First-principles data

HSE06@PBE run on monoclinic indium disilicate in C2/m, no. 12, (110) face, 10.5-Å-thick slab finished: ionization potential = 8.65 eV
GGA-PBE run on rock-salt SnP in Fm-3m, (001) surface, 22.4 Å film finished: density of states within about 0.2 eV of the Fermi level = 0.406 states/eV per atom